When [As(H2PO4)(OH)2] in water (trigonal pyramidal, singlet, ligand bound by 1 phosphoryl O, protonated at phosphoryl O ×2; ligand, in any protonation state: phosphate) is calculated with ωB97M-V/SMD//B3LYP-D4 with no outer waters, the IAO charge on As is 1.44 e, the IAO charge on the H2PO4 ligand is -0.68 e, the ⟨q_IAO⟩ of the OH ligands is -0.38 e and the most positive H atomic charge (IAO) is 0.424 e.